Calculated properties

r2SCAN shifted to the HSE06 gap+SOC run on Rb3Bi3ZrS8 [R-3m] finished: calculated onset above band gap = 0.44 eV, onset of direct absorption at 10 per μm = 2.41 eV, direct absorption at 589 nm = 0.00 per μm, efficiency of an ideal solar cell 0.5 μm thick by direct absorption = 12.5 %
r2SCAN+U run on NiW3(PO4)6 [P1] finished: sizes of spin moments (with spin-orbit coupling, Ni) = 1.75 μB, net spin moment (with spin-orbit coupling) = 0.09 μB per formula unit
DFT-r2SCAN run on Ti3Ga4 [I4/mmm] finished: volume = 16.0 Å³/atom
DFT-HSE06 run on olivine-type NaErGeO4 (remark: 4f levels left out) finished: calculated least direct gap = 5.65 eV
DFT-r2SCAN run on Li2MnVSe4 [P2/m] finished: magnetisation = 0.46 T, spin polarisation at Fermi level = 100 %
r2SCAN+U+rVV10 shifted to the HSE06 gap run on Tl2FeSnCl6 [P-1] finished: refractive index at 589 nm (at 37° from a) = 2.14, refractive index at 589 nm (at 29° from c) = 2.15, refractive index at 589 nm (at 56° from a) = 2.18
r2SCAN+rVV10 run on Ge(SO4)2·2H2O [P21/c] finished: calculated band gap = 5.15 eV
DFT-r2SCAN run on V4FeRh [P4/mmm] finished: field gradient Vzz (Fe) = -2.87 ×10²¹ V/m², field gradient's asymmetry (Fe) = 0.00, field gradient Vzz (Rh) = -7.01 ×10²¹ V/m², field gradient's asymmetry (Rh) = 0.00
r2SCAN+rVV10 run on Tl2Pb3Br8 [C2/m] finished: mean Bader charge (Tl) = 0.72 e, mean Bader charge (Pb) = 1.19 e, mean Bader charge (Br) = -0.63 e
r2SCAN+U run on Ca2MnAlO6 [P2_1/c] finished: bulk modulus = 187 GPa
r2SCAN+rVV10 run on BaCaAu4Bi2 [R-3m] finished: plasma frequency = 4.73 eV, rms Fermi velocity = 7.16 ×10⁵ m/s, resistivity times mean free path = 16.5 ×10⁻¹⁶ Ω m², lowest plasma frequency = 3.34 eV, highest plasma frequency = 5.29 eV, resistivity times mean free path along best axis = 13.3 ×10⁻¹⁶ Ω m²
DFT-r2SCAN run on Zr2Pt [I4/mcm] finished: volume = 20.3 Å³/atom
DFT-r2SCAN run on CmCuZnP2 [P3m1] finished: quadrupole coupling size (Zn) = 1.60 MHz, highest NQR line (Zn) = 0.479 MHz
r2SCAN+rVV10 run on Hg3TeSe2 [Cc] finished: field gradient Vzz (Te) = -3.41 ×10²¹ V/m², field gradient's asymmetry (Te) = 0.31
r2SCAN+rVV10 run on BaMn2Bi2 [I4/mmm] finished: bulk modulus = 40 GPa
DFT-r2SCAN run on YScPd4Sn2 [R-3m], Sn-119 Mossbauer data finished: isomer shift against CaSnO3 or SnO2 (Sn) = 1.50 mm/s, quadrupole splitting (Sn) = -0.43 mm/s, field gradient Vzz (Sn) = 5.22 ×10²¹ V/m², field gradient's asymmetry (Sn) = 0.00
r2SCAN+rVV10 run on Bi4Po3S3 [R3m] finished: hole mass (in the ab plane) = 0.38 m_e, hole mass (along c) = 2.6 m_e
DFT-r2SCAN run on Ba2PdAu3 [Pmm2] finished: absorption of a small sphere in water (400 to 700 nm) = 18 μm²/μm³, absorption of a small sphere in water (700 to 1350 nm) = 8.3 μm²/μm³
DFT-r2SCAN run on Er2Ni2Ga [Immm] finished: elastic constant (C11) = 178 GPa, elastic constant (C12) = 77.0 GPa, elastic constant (C13) = 83.1 GPa, elastic constant (C22) = 174 GPa, elastic constant (C23) = 64.6 GPa, elastic constant (C33) = 149 GPa
DFT-r2SCAN run on Ti4CuGa5 [P4/m] finished: permittivity at 633 nm (ε1) = 2.7, permittivity at 633 nm (ε2) = 20
DFT-r2SCAN run on Y6Rh2Ga [Immm] finished: reflectance (450 nm) = 49 %, reflectance (550 nm) = 54 %, reflectance (633 nm) = 54 %, reflectance (650 nm) = 55 %
r2SCAN+rVV10 run on Rb3Pr3ZrS8 [R-3m] finished: electron effective mass = 0.67 m_e
DFT-r2SCAN run on SrCu4Au8 [I4/mmm] finished: plasma frequency = 5.02 eV, rms Fermi velocity = 7.91 ×10⁵ m/s, resistivity times mean free path = 16.8 ×10⁻¹⁶ Ω m², lowest plasma frequency = 4.32 eV, highest plasma frequency = 5.34 eV, resistivity times mean free path along best axis = 15.4 ×10⁻¹⁶ Ω m²
r2SCAN+U run on LiTl2CrF6 [Fm-3m] finished: volume = 13.8 Å³/atom